Computed values

C (Fd-3m), Co on C's site, charge -1, spin 1, about C3v symmetry, nucleus: C with 4 C at 1.52 to 1.55 Å, 3.91 Å from the atom with the most spin, mean of 6 alike
functional: PBEsol on HSE06 geometries
isotropic ¹³C hyperfine coupling a: 14.0 MHz
axial ¹³C hyperfine coupling b (A∥ = a + 2b): 1.37 MHz
net spin on the atom (in its Voronoi cell): 0.022 electrons